Calculated properties

DFT (r2SCAN) run on polar orthorhombic Hf0.5Zr0.5O2 (space group Pca2_1) with 6.25% of the cations replaced by La and 6.25% by Ta, Hf14Zr14La2Ta2O64 SQS (one configuration), (001) film strained biaxially by +2%, collective polarization reversal, anions crossing the cation planes, Pbcm-mediated (remark: the same calculation in r2SCAN+rVV10 missed its lab check; real films switch at far lower fields) finished: intrinsic coercive field from the maximum slope of the switching path, forward = 16.4 MV/cm, ideal coercive field from the steepest point of the switching energy profile, backward = 16.0 MV/cm
DFT (r2SCAN) run on polar Pca2₁ HfO2 containing Tb on 12.5% of cation sites together with compensating O-site vacancies on 3.12% of O sites, fully relaxed, one Hf28Tb4O62 SQS, uniform switching through the tetragonal P4_2/nmc structure (remark: the same calculation in r2SCAN+rVV10 missed its lab check; real films switch at far lower fields) finished: intrinsic coercive field from the maximum slope of the switching path, forward = 10.3 MV/cm, ideal coercive field from the steepest point of the switching energy profile, backward = 2.7 MV/cm
DFT-PBEsol run on polar orthorhombic (Pca21) HfO2 with Gd on 6.25% of the cation sites and compensating vacancies on 1.56% of the O sites, (111) film at +2% biaxial strain, one quasi-random Hf30Gd2O63 cell, uniform polarization reversal with the polar and spacer layers swapping roles (remark: the same calculation in r2SCAN+rVV10 missed its lab check; another path to the same state is lower; real films switch at far lower fields) finished: intrinsic coercive field from the maximum slope of the switching path, forward = 14.5 MV/cm, ideal coercive field from the steepest point of the switching energy profile, backward = 12.7 MV/cm
DFT (r2SCAN) run on wz-ZnS with a cation-site Mg concentration of 8.33%, stress-free, one Zn44Mg4S48 SQS, homogeneous ferroelectric reversal along the path through the layered-hexagonal nonpolar reference (remark: the same calculation in r2SCAN+rVV10 missed its lab check; real films switch at far lower fields) finished: intrinsic coercive field from the maximum slope of the switching path, forward = 29.1 MV/cm, ideal coercive field from the steepest point of the switching energy profile, backward = 29.2 MV/cm